Calculated properties

At the ωB97M-V//r2SCAN+rVV10 level, the reaction O-H* + O-TiCl3* → (O)2TiCl2* + HCl (later ligand exchange; following O-H* + TiCl4 → O-TiCl3* + HCl; the grafted Ti is bonded to one O and one OH of the surface) on hydroxylated anatase TiO₂(001) with 4.7 terminal OH/nm² (1.28 nm² cell) (remark: not checked against measurements) shows an E_rxn to fully separated products of 0.36 eV, a ΔE_r to the adsorbed product state, prior to desorption of 0.13 eV and a desorption energy E_des (gaseous product) of 0.23 eV.
At the rev-vdW-DF2 level, the reaction Ti(CH3)(NH)Cl3* → Ti(CH3)Cl3* + NH* on N/Ti-terminated TiN(100) (remark: this method puts whole depositions too far uphill) shows a reaction energy at infinite separation of the adsorbed species of 0.48 eV.
At the optB88-vdW//rev-vdW-DF2 level, the step in which adsorbed WHCl₅ and adsorbed H react to give adsorbed WCl₅ and adsorbed H₂ on W(110) (remark: this method puts whole depositions too far uphill; a pose with a barely broken bond is lower) shows a reaction energy at infinite separation of the adsorbed species of -0.24 eV.
At the rev-vdW-DF2 level, the reaction CCCHCCF* → CCCHCC* + F* on Al-terminated θ-CuAl2(001) (remark: not checked against measurements) shows a reaction energy at infinite separation of the adsorbed species of -1.38 eV.
At the RPBE//r2SCAN+rVV10 level, the etch step XeF2(g) → F (on 3 Ta) + XeF (on 3 Ta) (XeF2 breaking its Xe-F bond) on bare Ta(110) (1.23 nm² cell) (remark: not checked against measurements) shows an energy of the product relative to the separated reactants of -3.38 eV.
At the optB88-vdW//rev-vdW-DF2 level, the dissociation step *MoO₂(CH₃)Br → *MoO₂Br + *CH₃ on the (111) facet of Mo (remark: this method puts whole depositions too far uphill) shows a reaction energy at infinite separation of the adsorbed species of -0.35 eV.
According to r2SCAN+rVV10, the reaction HfCl4 → HfCl3* + Cl* (opening one of the surface's Si-O bonds) on α-cristobalite SiO2(101) with 4.9 Cl per nm² (1.63 nm² cell) (remark: not checked against measurements) has a ΔE, separated reactants → adsorbed products of 1.55 eV.
At the rev-vdW-DF2 level, AlH(CH₃)F* dissociation to Al(CH₃)F* + H* on the IrAl(110) surface exposing both Al and Ir (remark: this method puts whole depositions too far uphill; a bond is so stretched that an adsorbate may be little more than its pieces) shows a reaction energy at infinite separation of the adsorbed species of 0.06 eV.
According to ωB97M-V//r2SCAN+rVV10, the reaction O-H* + Hf(NMe2)4 → O-Hf(NMe2)3* + HNMe2 (Hf(NMe2)4 = tetrakis(dimethylamido)hafnium) at a full inhibitor layer of butanethiol (bound by BuSH + OH* → C4H9S* + H2O; 3.0 per nm²), less one molecule per cell, on m-ZrO₂(1̄11) hydroxylated with 4.5 bridging OH nm⁻² (1.33 nm² cell) (remark: not checked against measurements; the separated products may be too high) has a reaction energy including product desorption, relative to the separated reactants of -1.07 eV.
According to RPBE//rev-vdW-DF2, the dissociation step *CCH₂CHCH(O)CHC → *CHCH(O)CHC + *CH₂C on the (0001) facet of Ru (remark: not checked against measurements) has a reaction energy at infinite separation of the adsorbed species of 0.06 eV.
According to r2SCAN+rVV10, the reaction Si2H5* → SiH2* + SiH3* (decomposition of an adsorbed fragment; the group's SiH3 moves to a surface Si atom that is three or more bonds from its site, and its Si atom bonds to a surface Si atom that is two bonds from its site) at the two atoms of one dimer (Si-Si2H5 and Si-H) on otherwise clean Si(001)-2×1 (2.36 nm² cell) (remark: not checked against measurements) has an E_rxn to the product, at the best site located of -0.93 eV.
At the optB88-vdW//rev-vdW-DF2 level, the reaction Ir(C2H4)(acac)* → Ir(acac)* + C2H4* on Ir(211) (acac: acetylacetonate) (remark: this method puts whole depositions too far uphill) shows a reaction energy at infinite separation of the adsorbed species of -0.34 eV.